{"formula": "ordered MoSe1.5Te0.5", "sg": "Cm, monoclinic", "case": "ultrathin sheet, 1 ML", "xc": "DFT (LDA)", "remark": "doubtful", "ionization energy [eV]": 5.10}
{"formula": "ordered In0.25Ga0.75Se", "case": "Hg dopant on an In site (Hg(In)) in a sheet, 1-in-4 replacement", "xc": "DFT-HSE06", "remark": "doubtful", "ionization energy [eV]": 6.00}
{"formula": "RuTi2Sr3O9", "sg": "P-3m1, trigonal", "xc": "MACE-MPA-0 (machine-learned potential)", "energy of formation [eV/atom]": -2.84}
{"formula": "Hf3ZrO8", "sg": "Amm2", "case": "Nb substituting for Hf (site 1 of 2), 1 in 6", "xc": "rSCAN", "remark": "doubtful: it includes the strain energy of another functional's geometry", "substitution energy [eV]": 3.64}
{"formula": "NiAs2O4", "sg": "P4_2/mbc, tetragonal", "case": "neutral vacant As site (Va(As)), 28-atom simulation cell", "xc": "DFT-HSE06", "calculated widest gap near the Fermi level [eV]": 1.113, "calculated gap between filled and empty levels [eV]": 1.111, "net spin moment of the cell [μB]": 7, "largest spin moment on one atom [μB]": 1.725}
{"formula": "SnMg2Br6", "sg": "C2/m, monoclinic", "xc": "TPSS", "calculated band gap [eV]": 2.83}
{"formula": "thortveitite-type magnesium diarsenate", "case": "(110) surface plane, d_slab = 5.2 Å", "xc": "HSE06@PBE", "electron affinity [eV]": 4.05}
{"formula": "HgSiN2", "sg": "R3m, rhombohedral", "xc": "DFT-PBEsol", "lattice constant a [Å]": 3.116, "lattice constant c [Å]": 17.61}
{"formula": "rock-salt YBi", "sg": "Fm-3m", "case": "(001) surface, 19.0 Å film", "xc": "MACE-MPA-0 (machine-learned potential)", "surface energy [J/m2]": 0.46}
{"formula": "beta-tin Si", "sg": "I41/amd", "case": "In substituting for Si, 3.12% In", "xc": "GFN1-xTB (tight binding)", "density of states within about 0.4 eV of the Fermi level [states/eV per atom]": 0.461}
{"formula": "ordered TaWGe1.5Si2.5", "sg": "Pm, monoclinic", "case": "Al dopant on a Si site (Al(Si)) (site 4 of 5), x_Al = 10%", "xc": "rSCAN", "density of states within about 0.4 eV of the Fermi level [states/eV per atom]": 0.250}
{"formula": "CdTeMoO6", "sg": "P-42_1m, tetragonal", "case": "ultrathin sheet, 2 monolayers", "xc": "PET-MAD-S 1.6+D3(BJ) (machine-learned potential)", "cleavage energy [J/m2]": 0.59}
{"formula": "ordered Hf1.5Ti0.5CN", "sg": "P4mm, tetragonal", "case": "neutral C on the N site (C(N)) (next to 5 Hf and 1 Ti), 32-atom simulation cell", "xc": "r2SCAN+SOC", "density of states within about 0.4 eV of the Fermi level [states/eV per atom]": 0.223}
{"formula": "gallium monoarsenide (GaAs)", "case": "(110) surface plane, d_slab = 4.0 Å", "lab value": "electron affinity 4.07 eV (single crystal, (110) face, photoelectric threshold minus gap)", "xc": "DFT-r2SCAN", "electron affinity [eV]": 3.62}
{"formula": "Li3TlK2I3Br3", "sg": "Cm, monoclinic", "xc": "rev-vdW-DF2", "calculated band gap [eV]": 3.34}
{"formula": "MnLiAs", "sg": "P4/nmm, tetragonal", "case": "(100) surface plane, d_slab = 9.6 Å", "xc": "DFT (LDA)", "remark": "not the ground state", "work function [eV]": 3.66}